Compound & Symmetry & Case & Method & Remark & Migration energy for three-dimensional diffusion [eV] & Highest transition-state energy among the impurity hops, referenced to the ground-state impurity–vacancy complex [eV] \\
\hline
TiAlN$_2$ & No. 141 & Ni diffusing by the vacancy mechanism, ordered-alloy cell, substitutional defect at N as a complex with a N monovacancy & r²SCAN & not checked against measurements; activation energies built on it missed their lab check & 3.69 & 1.36 \\